When Ge2V2Te5 [P-3m1] is calculated with PBEsol, the energy of formation is -0.1 eV/atom.
When InAlNSb [R3m] is calculated with PBEsol (remark: without LO-TO splitting), the top optical phonon is 668 cm-1.
We ran GLLB-SC on ScB2N3 [Fmm2] and found that its mean electron mass is 0.58 m_e.
When K6Cl5Br [Cmmm] is calculated with PET-OMAD-S (machine-learned potential), the energy of formation is -1.9 eV/atom.
We ran PBE+D3(BJ) on Zn5Se3Te2 [Imm2] (under uniaxial strain of +2% in the [001] direction) and found that its calculated band gap is 0.7 eV.
When Mg4SiGe [R-3m] (+1.6% biaxial strain in the (0001) plane) is calculated with LDA, the energy relative to the unstrained cell is 4.212 meV/atom and the mean in-plane stress, positive in tension is 1.976 GPa.
We ran MACE-MPA-0 (machine-learned potential) on CoPd2NiGe4 [Pm] ((001)-plane biaxial strain: +2%, cell clamped out of plane) and found that its energy relative to the unstrained cell is 10.04 meV/atom and its mean in-plane stress, positive in tension is 5.109 GPa.
When α-quartz SiO2 [P3221] is calculated with HSE06@PBE, the calculated band gap is 7.5 eV. Experiment gives it a band gap of 8.9 eV (hexagonal, direct).